DFT results

Crystal & Space group & Case & Functional & Remark & Result & measured \\
\hline
MoGeSi & P-62m & - & r2SCAN & - & cell volume per atom 15.1 Å³/atom & - \\
GaB2As3 & P3m1 & - & r2SCAN & without LO-TO splitting & highest-frequency Γ mode without LO–TO splitting 668 cm^-1 & - \\
orthorhombic Mg1 O2 Zn1 & Pmn2$_{1}$ & biaxially strained by +1.6% in the (001) plane & PBEsol & - & E$_{strain}$ 2.236 meV/atom; average in-plane stress (σ$_{xx}$ + σ$_{yy}$)/2 (tensile > 0) 1.936 GPa & - \\
rhombohedral As1 Bi1 Lu2 & R$\bar{3}$m & - & HISS & - & cell volume per atom 26.3 Å³/atom & - \\
trigonal Mg1 S2 Zn1 & P3m1 & at 8 GPa & r2SCAN & - & isotropic average of the lattice thermal conductivity tensor at 300 K 14.56 W/m·K; basal-plane (⊥ c) lattice thermal conductivity at T = 300 K 15.85 W/m·K; lattice thermal conductivity in the c direction at 300 K 11.99 W/m·K; mean κ$_{lat}$ of the monoisotopic crystal at T = 300 K 15.32 W/m·K & - \\
cinnabar (mercury(II) sulfide) & - & -0.75% uniaxial deformation along [0001] & LDA & - & calculated band-gap energy 1.27 eV & unstrained HgS (P3121): band gap 2.1 eV (red form) \\
orthorhombic Ir3 Mg1 & Imm2 & - & r2SCAN & - & cell volume per atom 14.4 Å³/atom & - \\
monoclinic Nb8 Ni3 Ru1 & C2/m & - & HSE06 & doubtful: the cell and its end members may not have kept one structure & energy relative to the composition-weighted average of Nb$_{2}$Ru and Nb$_{2}$Ni in their I4/mmm forms 55.80 meV/atom & - \\